Computed values

| formula | space group | system | method | result | measured |
|---|---|---|---|---|---|
| Sr3OsN3 | P63/m, no. 176 | - | DFT (r2SCAN) | crystallographic density Dx 5.92 g/cc; E_compound − E_competing phases -18 meV/atom; cohesive energy Ec 4.72 eV per atom | - |
| Ti3AlC4 | Immm, no. 71 | - | DFT (r2SCAN) | crystallographic density Dx 4.59 g/cc; E_compound − E_competing phases 299 meV/atom; cohesive energy Ec 6.50 eV per atom; N(EF) 0.43 per eV per atom | - |
| CoPtO3 | Fddd, no. 70 | - | r2SCAN+U | crystallographic density Dx 8.82 g/cc; E_compound − E_competing phases 182 meV/atom | - |
| thallium hafnium chloride (Tl2HfCl6) | I4/m, no. 87 | - | DFT-PBE | crystallographic density Dx 4.75 g/cc; cohesive energy Ec 3.69 eV per atom | Tl2HfCl6 (Fm-3m): density = 5.25 g/cm³ |
| HfOSe | P4/nmm, no. 129 | - | DFT (r2SCAN) | crystallographic density Dx 10.25 g/cc; E_compound − E_competing phases 116 meV/atom; cohesive energy Ec 6.47 eV per atom | - |
| UPS | Pmma | - | DFT (r2SCAN) | crystallographic density Dx 8.22 g/cc; E_compound − E_competing phases -88 meV/atom; cohesive energy Ec 5.42 eV per atom; N(EF) 0.51 per eV per atom | - |
| KLaAl4Si4 | P-3m1, no. 164 | nonmagnetic calculation | DFT (r2SCAN) | crystallographic density Dx 2.86 g/cc; cohesive energy Ec 4.04 eV per atom; N(EF) 0.235 per eV per atom | - |
| mercury selenide (HgSe) | P42/n, no. 86 | - | r2SCAN+rVV10 | crystallographic density Dx 7.77 g/cc; E_compound − E_competing phases 92 meV/atom; cohesive energy Ec 1.88 eV per atom | HgSe (F-43m): density = 8.26 g/cm³ (298 K), cohesive energy = 1.82 eV per atom (298 K) |
| beta-zirconium nitride chloride | - | - | r2SCAN+rVV10 | crystallographic density Dx 4.50 g/cc; E_compound − E_competing phases -194 meV/atom; cohesive energy Ec 6.22 eV per atom | - |
| Mg2IrP | P63/mmc, no. 194 | - | DFT-PBE | crystallographic density Dx 6.81 g/cc; E_compound − E_competing phases 52 meV/atom; cohesive energy Ec 3.96 eV per atom; N(EF) 0.32 per eV per atom | - |
| CuSbF7 | Imma | - | DFT (r2SCAN) | crystallographic density Dx 3.74 g/cc; E_compound − E_competing phases -13 meV/atom; cohesive energy Ec 3.66 eV per atom | - |
| Co2CrGa | Fm-3m | - | DFT-PBE | crystallographic density Dx 8.49 g/cc; E_compound − E_competing phases 27 meV/atom; cohesive energy Ec 4.30 eV per atom; N(EF) 0.89 per eV per atom | - |